Computed values

A surface Zn atom (bonded to 3 O, and to Cl of the adsorbate; level with the adsorbate-free surface's top heavy atom) beside reacted BCl3 (split into BCl2 (on O and Zn) and Cl (on Zn)) on clean (10-10) surface of wurtzite ZnO (coverage = 0.75/nm2) was studied in r²SCAN+rVV10 (remark: other products may be lower), where its shortest bond length Zn-O equals 1.90 Å, its longest bond length Zn-O equals 1.99 Å and its bond length Zn-Cl (to the adsorbate) equals 2.40 Å.